r2SCAN+rVV10 gives Cmcm TiSi2(010) on P63/mcm Ta5N6(10-10), fit 2 a work of separation of 3.78 J/m², a minimum atom–atom distance between film and substrate of 2.10 angstrom and a junction contact potential of -0.284 eV.
r2SCAN+rVV10 predicts that a tetragonal Sn(110)/tetragonal Si<sub>3</sub>Ge(210) [diamond structure (310)] junction (remark: this method failed a lab check: work of separation) has a work of separation of 1.58 J/m².
r2SCAN+rVV10 predicts that a cubic Ir(100)/fcc Cu(100) junction has a work of separation of 4.38 J/m², a minimum atom–atom distance between film and substrate of 2.41 angstrom and a junction contact potential of 1.11 eV.
r2SCAN+rVV10 gives a body-centered cubic K(111)/3C-Ag(111) junction a work of separation of 0.957 J/m², a minimum atom–atom distance between film and substrate of 3.11 angstrom and a junction contact potential of -2.22 eV.
r2SCAN+rVV10 predicts that the Sr-terminated SrHfO<sub>3</sub>(101)/NiAl(110) interface (remark: this method failed a lab check: a work of adhesion's change between two substrates) has a work of separation of 1.54 J/m², a work of adhesion (limited to the metal's work of cohesion) of 1.54 J/m² and a Young–Dupré contact angle of 103 degrees.
r2SCAN+rVV10 gives a face-centered cubic Au(111)/cubic TbNiSb(110) junction (remark: this method failed a lab check: work of separation) a work of separation of 2.22 J/m².
r2SCAN+rVV10 predicts that a fcc Cu(111)/cubic Co<sub>2</sub>MnGa(111) junction, lattice match 2 has a work of separation of 3.75 J/m², a minimum atom–atom distance between film and substrate of 2.30 angstrom and a junction contact potential of 0.516 eV.
r2SCAN+rVV10 gives a monoclinic As<sub>2</sub>Te<sub>3</sub>(100)/tetragonal ThOSe(001) junction a work of separation of 0.316 J/m², a minimum atom–atom distance between film and substrate of 3.33 angstrom and an interface dipole potential step ΔV of -0.480 eV.